crystal; space group; case; theory; remark; result
Sn5Ge2Si3; Imm2, no. 44; under biaxial strain of -0.8% in the (100) plane; PBEsol; -; volume 27.2 Å³/atom
Sr3CuAg2As3; R32; at 6 GPa; HSE06; -; density of states within about 0.2 eV of the Fermi level 0.061 states/eV per atom
Mg4SeO3; Pm-3m, no. 221; -; r²SCAN; -; electron effective mass 0.29 m_e
In5Sb3Te3; Pmm2, no. 25; -; GAM; -; formation energy -0.15 eV/atom
SrAg2Ge2; I4/mmm, no. 139; using the SrNi2Ge2 cell parameters; r²SCAN; -; "resistivity from phonons at 300 K (in the basal plane) 7.876 μΩ cm; resistivity from phonons at 300 K (along c) 5.463 μΩ cm; electron-phonon coupling constant λ 0.194; electrons' mean free path at 300 K 21.99 nm"
Hf3SSe4Te; P3m1, no. 156; under uniaxial strain of -0.5% in the [11-20] direction; rVV10; without LO-TO splitting; highest zone-center phonon 283 cm-1
SnGeSe4; P-42c, no. 112; -; r²SCAN; -; electron effective mass 0.19 m_e
K2BaO2; P-3m1; -; r²SCAN; -; volume 21.2 Å³/atom
Mg3ZnO4; Imm2, no. 44; -; HSE06+BSE; -; refractive index at 589 nm with excitons 1.834
Ca4ZnSe5; R-3m, no. 166; -; GW (G0W0 from PBEsol); -; calculated smallest direct gap 3.005 eV
CdZn3Te4; Pm, no. 6; -; PBEsol; doubtful; "mean electronic relative permittivity 8.794; long-wavelength refractive index (mean over directions) 2.966"
MoPt2Cu; P4/mmm; -; EAM (force field); -; lowest optical phonon at the zone centre (negative if imaginary) 71.83 cm⁻¹
InGaSSe; R3m, no. 160; under biaxial strain of -3% in the (0001) plane; vdW-DF-cx; -; "energy relative to the unstrained cell 14.22 meV/atom; mean in-plane stress, positive in tension -3.145 GPa"
CsLiO2Cl; Cm, no. 8; -; HSE06; -; lowest optical phonon at the zone centre (negative if imaginary) 47.45 cm⁻¹
Ta3TiN2; P3m1; -; r²SCAN; -; resistivity at 300 K 21.7 μΩ cm
Ti3Cr2; R-3m; -; SevenNet-0 (machine-learned potential); doubtful: it relaxed to a cell whose proportions differ from the given one's by over 8%; "shear modulus (Hill average) 22.17 GPa; Young's modulus (Hill average) 62.82 GPa; elastic constant C11 169.0 GPa; elastic constant C12 128.9 GPa; elastic constant C13 85.60 GPa; elastic constant C33 196.1 GPa"